Computed values

ordered InSe0.75S0.25 (Pm-3m) by PBEsol → DOS within ~0.4 eV of EF 0.455 states/eV per atom, max. Γ phonon freq. (computed cell) 155.2 cm-1, mixing energy relative to InSe and InS in the Fm-3m structure 6.639 meV atom⁻¹
ordered Sn0.125Ge0.625Si0.25 (P3m1), Sb incorporated on the Sn sublattice, substitution level 1/4 by r2SCAN → DOS within ~0.4 eV of EF 0.174 states/eV per atom
Ti2SiGe (P-6m2), As substituting for Ge, 25% As by rSCAN (remark: doubtful: the average over energy may be far from the value at the Fermi level itself, and can even change the other way) → DOS within ~0.4 eV of EF 0.515 states/eV per atom
HfZr2CN2 (P3m1), O incorporated on the N sublattice (next to 3 Hf and 3 Zr), substitution level 1/8 by AM05 → DOS within ~0.4 eV of EF 0.283 states/eV per atom
TiHfCN (R3m), neutral Hf monovacancy, supercell of 28 atoms by PBEsol → DOS within ~0.4 eV of EF 0.196 states/eV per atom
Cd3S2Se (I4/mmm), As incorporated on the S sublattice, doped with 10% arsenic by PBE+D3(BJ) (remark: doubtful) → DOS within ~0.4 eV of EF 0.220 states/eV per atom
AuCuAl4 (Cmme) by PBEsol (remark: doubtful) → DOS within ~0.4 eV of EF 0.335 states/eV per atom
FeNiB (Amm2) by PBE → DOS within ~0.4 eV of EF 0.815 states/eV per atom, spin polarisation near the Fermi level -31.99 %, largest on-site spin moment 1.931 Bohr magnetons
Ge3Si2C3 (P3m1), neutral O interstitial, 32-atom cell by PBE → DOS within ~0.4 eV of EF 0.116 states/eV per atom
TaMoSSe3 (P3m1), neutral Se vacancy (site 2 of 3), 24-atom cell by rev-vdW-DF2 (remark: doubtful) → DOS within ~0.4 eV of EF 0.516 states/eV per atom
ordered GaAs0.5Sb0.5 (R3m) by PBE+D3(BJ) (remark: doubtful) → DOS within ~0.4 eV of EF 0.044 states/eV per atom
MoCSi (I4mm) by r2SCAN → DOS within ~0.4 eV of EF 0.558 states/eV per atom
Ta5NbN6 (P-62m), C substituting for N (next to 1 Nb and 4 Ta), 16.7% C by PBEsol → DOS within ~0.4 eV of EF 0.123 states/eV per atom
SnPtSe4 (P-3m1) by optB88-vdW → DOS within ~0.4 eV of EF 0.222 states/eV per atom
Bi2AlRuO6 (R-3) by PBE (remark: doubtful) → DOS within ~0.4 eV of EF 0.344 states/eV per atom, spin polarisation near the Fermi level -69.59 %
Hf5C2N3 (C2/m), W incorporated on the Hf sublattice (site 3 of 3), doped with 10% tungsten by PBEsol → DOS within ~0.4 eV of EF 0.242 states/eV per atom
La2GaAl2As (Imm2) by PBEsol → DOS within ~0.4 eV of EF 0.342 states/eV per atom
ordered Hf0.5Zr0.5C (R-3m), biaxial ε∥ = +1% in (0001) ∥ {111}_cubic by AM05 → DOS within ~0.4 eV of EF 0.160 states/eV per atom
Ta4Nb4C7P (Imm2) by rev-vdW-DF2 → DOS within ~0.4 eV of EF 0.687 states/eV per atom
W2GeSi3 (Cmmm) by PBEsol → DOS within ~0.4 eV of EF 0.160 states/eV per atom, G_VRH 186.3 GPa, VRH Young's modulus 437.2 GPa
θ-tantalum nitride (P-6m2), O incorporated on the N sublattice, doped with 25% oxygen by WC → DOS within ~0.4 eV of EF 0.332 states/eV per atom
Hf6C5 (C2/m), B incorporated on the C sublattice (site 3 of 3), substitution level 1/15 by optB88-vdW → DOS within ~0.4 eV of EF 0.231 states/eV per atom
WCrAl10 (P312) by PBE → DOS within ~0.4 eV of EF 0.251 states/eV per atom
Hf2Ti2NbC2N3 (Imm2) by LDA → DOS within ~0.4 eV of EF 0.340 states/eV per atom